| formula | symmetry | case | method | remark | lowest optical phonon at the zone centre (negative if imaginary) [cm⁻¹] |
|---|---|---|---|---|---|
| cubic CsO4Cl | F-43m | +2.4% biaxial strain in the (001) plane | PET-MAD-S 1.6 (machine-learned potential) | - | 44.65 |
| tetragonal Ge2Si | I-4m2 | biaxial ε∥ = +1%, (110) plane | PET-MAD-S 1.6 (machine-learned potential) | - | 85.34 |
| germanium monoselenide | - | freestanding sheet, uniaxial ε = +0.75% along the shortest lattice translation | DFT-LDA | - | 73.48 |
| monoclinic ordered AsSbS1.5Te1.5 | C2/m | - | PBE+D3(BJ) | - | 30.85 |
| trigonal ZnAl2 | P-3m1 | -3% biaxial strain parallel to (0001), zero out-of-plane strain | r²SCAN | doubtful: the k-mesh, or the interpolation on it, may be too coarse | 104.1 |
| hexagonal gallium(III) nitride | P6_3/mmc | - | GGA-PBE | - | -354.6 |
| hexagonal ThIrPb | P-62m | - | PET-OMat-S (machine-learned potential) | - | 50.52 |
| indium monoselenide | - | freestanding sheet, biaxially strained in plane by +2% | GGA-PBE | - | 39.10 |
| rhombohedral ordered In0.5Ga0.5As0.5Sb0.5 | R3m | - | GGA-PBE | - | 42.46 |
| MoFeSn | P63/mmc | - | PET-OMat-S (machine-learned potential) | - | -45.55 |
| hexagonal HfMoN2 | P-6m2 | - | GGA-PBE | - | 88.20 |
| L12 AlFe3 | Pm-3m | - | GGA-PBE | - | 226.7 |